RPBE on rescaled r2SCAN geometries predicts that the bound H–vacancy pair, with the vacancy on the Ti site, in cubic RuTi (No. 221) (H adjacent to 2 Ru and 2 Ti) (remark: not checked against measurements; it has a very soft mode at the vacancy, so its vibrations are rough) has a H–vacancy binding energy (relative to interstitial H, positive for attraction, with r2SCAN ZPE correction) of 0.88 eV.

DFT (r2SCAN) gives H trapped at a vacancy of N in V2N (P-31m) (the lowest of the inequivalent N sites, H next to 6 V) (remark: not checked against measurements) a binding energy E_b between the vacancy and the H interstitial (zero-point vibrations omitted, positive if binding is favourable) of 0.62 eV and a binding energy E_b between the vacancy and the H interstitial (zero-point vibrations included, positive if binding is favourable) of 0.61 eV.

PBEsol on rescaled r2SCAN geometries predicts that the bound H–vacancy pair, with the vacancy on the Si site, in orthorhombic NiSi (No. 62) (H coordinated by 3 Ni) (remark: not checked against measurements) has a binding energy E_b between the vacancy and the H interstitial (zero-point vibrations omitted, positive if binding is favourable) of 1.19 eV and a H–vacancy binding energy (relative to interstitial H, positive for attraction, with r2SCAN ZPE correction) of 1.19 eV.

RPBE on rescaled r2SCAN geometries predicts that the bound H–vacancy pair, with the vacancy on the Al site, in tetragonal TiAl (No. 123) (H coordinated by 4 Ti) (remark: not checked against measurements; run without spin, though r2SCAN would give the crystal moments) has a binding energy E_b between the vacancy and the H interstitial (zero-point vibrations omitted, positive if binding is favourable) of 0.64 eV and a H–vacancy binding energy (relative to interstitial H, positive for attraction, with r2SCAN ZPE correction) of 0.63 eV.

RPBE on rescaled r2SCAN geometries predicts that the bound H–vacancy pair, with the vacancy on the N site, in hexagonal TaN (No. 187) (H adjacent to 6 Ta and 2 N) (remark: not checked against measurements) has a binding energy E_b between the vacancy and the H interstitial (zero-point vibrations omitted, positive if binding is favourable) of 0.50 eV and a H–vacancy binding energy (relative to interstitial H, positive for attraction, with r2SCAN ZPE correction) of 0.71 eV.

RPBE on rescaled r2SCAN geometries predicts that the bound H–vacancy pair, with the vacancy on the Si site, in orthorhombic RhSi (No. 62) (H coordinated by 3 Rh) (remark: not checked against measurements) has a binding energy E_b between the vacancy and the H interstitial (zero-point vibrations omitted, positive if binding is favourable) of 1.01 eV and a H–vacancy binding energy (relative to interstitial H, positive for attraction, with r2SCAN ZPE correction) of 1.01 eV.

r2SCAN+rVV10 on rescaled r2SCAN geometries predicts that the bound H–vacancy pair, with the vacancy on the Sc site, in cubic Al₃Sc (No. 221) (H adjacent to 4 Al and 1 Sc) (remark: not checked against measurements) has a binding energy E_b between the vacancy and the H interstitial (zero-point vibrations omitted, positive if binding is favourable) of 0.15 eV and a H–vacancy binding energy (relative to interstitial H, positive for attraction, with r2SCAN ZPE correction) of 0.20 eV.

DFT (r2SCAN) predicts that H trapped at a vacancy of Zr in ZrB2 (P6/mmm) (H next to 1 B) (remark: not checked against measurements) has a binding energy E_b between the vacancy and the H interstitial (zero-point vibrations omitted, positive if binding is favourable) of 1.17 eV and a binding energy E_b between the vacancy and the H interstitial (zero-point vibrations included, positive if binding is favourable) of 1.21 eV.

RPBE on rescaled r2SCAN geometries gives the bound H–vacancy pair, with the vacancy on the C site, in hexagonal V₂AlC (No. 194) (H coordinated by 6 V) (remark: not checked against measurements) a binding energy E_b between the vacancy and the H interstitial (zero-point vibrations omitted, positive if binding is favourable) of 1.14 eV and a H–vacancy binding energy (relative to interstitial H, positive for attraction, with r2SCAN ZPE correction) of 1.14 eV.

r2SCAN+rVV10 on rescaled r2SCAN geometries gives H trapped at a vacancy in Re (P63/mmc) (H next to 3 Re) a binding energy E_b between the vacancy and the H interstitial (zero-point vibrations omitted, positive if binding is favourable) of 0.42 eV and a H–vacancy binding energy (relative to interstitial H, positive for attraction, with r2SCAN ZPE correction) of 0.39 eV.

r2SCAN on rescaled RPBE geometries gives H bound to a monovacancy in cubic Fe (No. 229) (ferromagnetic phase, 5 Fe in the first coordination shell of H) (remark: this functional tends to overestimate metals' moments) a binding energy E_b between the vacancy and the H interstitial (zero-point vibrations omitted, positive if binding is favourable) of 0.45 eV and a ZPE-corrected binding energy E_b between interstitial H and the vacancy (RPBE ZPE, positive when binding is favourable) of 0.54 eV.

r2SCAN+rVV10 on rescaled r2SCAN geometries gives the bound H–vacancy pair, with the vacancy on the C site, in cubic NbC (No. 225) (H coordinated by 6 Nb) (remark: not checked against measurements) a binding energy E_b between the vacancy and the H interstitial (zero-point vibrations omitted, positive if binding is favourable) of 2.02 eV and a H–vacancy binding energy (relative to interstitial H, positive for attraction, with r2SCAN ZPE correction) of 2.19 eV.

r2SCAN+rVV10 on rescaled r2SCAN geometries gives the bound H–vacancy pair, with the vacancy on the Mo site, in orthorhombic MoN (No. 62) (H coordinated by 1 N) (remark: not checked against measurements) a binding energy E_b between the vacancy and the H interstitial (zero-point vibrations omitted, positive if binding is favourable) of 1.60 eV and a H–vacancy binding energy (relative to interstitial H, positive for attraction, with r2SCAN ZPE correction) of 1.56 eV.

RPBE on rescaled r2SCAN geometries gives the bound H–vacancy pair, with the vacancy on the Si site, in orthorhombic Ni₂Si (No. 62) (H coordinated by 5 Ni) (remark: not checked against measurements) a binding energy E_b between the vacancy and the H interstitial (zero-point vibrations omitted, positive if binding is favourable) of 1.04 eV and a H–vacancy binding energy (relative to interstitial H, positive for attraction, with r2SCAN ZPE correction) of 1.05 eV.

RPBE on rescaled r2SCAN geometries predicts that the bound H–vacancy pair, with the vacancy on the N site, in hexagonal VN (No. 187) (H adjacent to 6 V and 8 N) (remark: not checked against measurements) has a binding energy E_b between the vacancy and the H interstitial (zero-point vibrations omitted, positive if binding is favourable) of 0.89 eV and a H–vacancy binding energy (relative to interstitial H, positive for attraction, with r2SCAN ZPE correction) of 1.02 eV.

r2SCAN+rVV10 on rescaled r2SCAN geometries predicts that H trapped at a vacancy of Al in TiAl3 (I4/mmm) (the lowest of the inequivalent Al sites, H next to 2 Ti and 2 Al) (remark: not checked against measurements) has a binding energy E_b between the vacancy and the H interstitial (zero-point vibrations omitted, positive if binding is favourable) of 0.52 eV and a H–vacancy binding energy (relative to interstitial H, positive for attraction, with r2SCAN ZPE correction) of 0.56 eV.

DFT (r2SCAN) predicts that the bound H–vacancy pair, with the vacancy on the Ta site, in hexagonal TaB₂ (No. 191) (H coordinated by 1 B) (remark: not checked against measurements; the real crystal is probably full of vacancies, unlike this ideal one) has a binding energy E_b between the vacancy and the H interstitial (zero-point vibrations omitted, positive if binding is favourable) of 1.10 eV and a binding energy E_b between the vacancy and the H interstitial (zero-point vibrations included, positive if binding is favourable) of 1.12 eV.

RPBE on rescaled r2SCAN geometries gives the bound H–vacancy pair, with the vacancy on the C site, in cubic TaC (No. 225) (H coordinated by 6 Ta) (remark: not checked against measurements) a binding energy E_b between the vacancy and the H interstitial (zero-point vibrations omitted, positive if binding is favourable) of 1.98 eV and a H–vacancy binding energy (relative to interstitial H, positive for attraction, with r2SCAN ZPE correction) of 2.16 eV.

DFT (r2SCAN) gives the bound H–vacancy pair, with the vacancy on the Zr site, in cubic ZrN (No. 225) (H coordinated by 1 N) (remark: not checked against measurements) a binding energy E_b between the vacancy and the H interstitial (zero-point vibrations omitted, positive if binding is favourable) of 0.63 eV and a binding energy E_b between the vacancy and the H interstitial (zero-point vibrations included, positive if binding is favourable) of 0.60 eV.

r2SCAN+rVV10 on rescaled r2SCAN geometries gives H trapped at a vacancy of Si in VSi2 (P6222) (H next to 2 V and 1 Si) (remark: not checked against measurements) a binding energy E_b between the vacancy and the H interstitial (zero-point vibrations omitted, positive if binding is favourable) of 1.03 eV and a H–vacancy binding energy (relative to interstitial H, positive for attraction, with r2SCAN ZPE correction) of 1.09 eV.

RPBE on rescaled r2SCAN geometries gives the bound H–vacancy pair, with the vacancy on the Si site, in hexagonal Pd₂Si (No. 189) (lowest-energy Si site, H coordinated to 3 Pd) (remark: not checked against measurements) a binding energy E_b between the vacancy and the H interstitial (zero-point vibrations omitted, positive if binding is favourable) of 0.65 eV and a H–vacancy binding energy (relative to interstitial H, positive for attraction, with r2SCAN ZPE correction) of 0.64 eV.

DFT (r2SCAN) gives the bound H–vacancy pair, with the vacancy on the Ni site, in trigonal Ni₂Al₃ (No. 164) (H coordinated by 2 Al) (remark: not checked against measurements) a binding energy E_b between the vacancy and the H interstitial (zero-point vibrations omitted, positive if binding is favourable) of 0.32 eV and a binding energy E_b between the vacancy and the H interstitial (zero-point vibrations included, positive if binding is favourable) of 0.36 eV.

r2SCAN on rescaled RPBE geometries gives H bound to a monovacancy in cubic Co (No. 225) (ferromagnetic phase, 5 Co in the first coordination shell of H) (remark: this functional tends to overestimate metals' moments) a binding energy E_b between the vacancy and the H interstitial (zero-point vibrations omitted, positive if binding is favourable) of 0.34 eV and a ZPE-corrected binding energy E_b between interstitial H and the vacancy (RPBE ZPE, positive when binding is favourable) of 0.37 eV.

PBEsol on rescaled r2SCAN geometries gives H trapped at a vacancy of Al in RuAl (Pm-3m) (H next to 1 Ru and 1 Al, one Ru atom moved from its own site to a site of Al) (remark: not checked against measurements; the lone vacancy reconstructs, with one Ru atom moved from its own site to a site of Al) a binding energy E_b between the vacancy and the H interstitial (zero-point vibrations omitted, positive if binding is favourable) of 0.58 eV and a H–vacancy binding energy (relative to interstitial H, positive for attraction, with r2SCAN ZPE correction) of 0.64 eV.

PBEsol on rescaled r2SCAN geometries gives the bound H–vacancy pair, with the vacancy on the Si site, in orthorhombic ZrSi₂ (No. 63) (minimum-energy Si position, H coordination: 2 Zr + 2 Si) (remark: not checked against measurements) a binding energy E_b between the vacancy and the H interstitial (zero-point vibrations omitted, positive if binding is favourable) of 1.02 eV and a H–vacancy binding energy (relative to interstitial H, positive for attraction, with r2SCAN ZPE correction) of 1.06 eV.

DFT (r2SCAN) gives the bound H–vacancy pair, with the vacancy on the N site, in trigonal Nb₂N (No. 162) (lowest-energy N site, H coordinated to 6 Nb) (remark: not checked against measurements) a binding energy E_b between the vacancy and the H interstitial (zero-point vibrations omitted, positive if binding is favourable) of 0.61 eV and a binding energy E_b between the vacancy and the H interstitial (zero-point vibrations included, positive if binding is favourable) of 0.60 eV.

r2SCAN+rVV10 on rescaled r2SCAN geometries gives H trapped at a vacancy of W in WN (Pm-3m) (H next to 3 W, host N displaced off the lattice sites) (remark: not checked against measurements) a binding energy E_b between the vacancy and the H interstitial (zero-point vibrations omitted, positive if binding is favourable) of 0.75 eV and a H–vacancy binding energy (relative to interstitial H, positive for attraction, with r2SCAN ZPE correction) of 0.70 eV.

RPBE on rescaled r2SCAN geometries gives the bound H–vacancy pair, with the vacancy on the Al site, in tetragonal NbAl₃ (No. 139) (minimum-energy Al position, H coordination: 2 Nb + 2 Al) (remark: not checked against measurements; it has a very soft mode at the vacancy, so its vibrations are rough) a H–vacancy binding energy (relative to interstitial H, positive for attraction, with r2SCAN ZPE correction) of 0.84 eV.

RPBE on rescaled r2SCAN geometries gives the bound H–vacancy pair, with the vacancy on the Ti site, in tetragonal Ti₂CN (No. 141) (H coordinated by 1 C) (remark: not checked against measurements) a binding energy E_b between the vacancy and the H interstitial (zero-point vibrations omitted, positive if binding is favourable) of 1.80 eV and a H–vacancy binding energy (relative to interstitial H, positive for attraction, with r2SCAN ZPE correction) of 1.87 eV.

PBEsol on rescaled r2SCAN geometries predicts that H bound to a monovacancy in hexagonal Hf (No. 194) (H coordinated by 3 Hf) has a binding energy E_b between the vacancy and the H interstitial (zero-point vibrations omitted, positive if binding is favourable) of 0.40 eV and a H–vacancy binding energy (relative to interstitial H, positive for attraction, with r2SCAN ZPE correction) of 0.40 eV.

DFT (r2SCAN) gives the bound H–vacancy pair, with the vacancy on the Ni site, in cubic Ni₃Si (No. 221) (H coordinated by 5 Ni) (remark: not checked against measurements) a binding energy E_b between the vacancy and the H interstitial (zero-point vibrations omitted, positive if binding is favourable) of 0.46 eV and a binding energy E_b between the vacancy and the H interstitial (zero-point vibrations included, positive if binding is favourable) of 0.47 eV.

r2SCAN+rVV10 on rescaled r2SCAN geometries predicts that the bound H–vacancy pair, with the vacancy on the C site, in orthorhombic Mo₂C (No. 60) (H coordinated by 6 Mo) (remark: not checked against measurements) has a binding energy E_b between the vacancy and the H interstitial (zero-point vibrations omitted, positive if binding is favourable) of 0.65 eV and a H–vacancy binding energy (relative to interstitial H, positive for attraction, with r2SCAN ZPE correction) of 0.63 eV.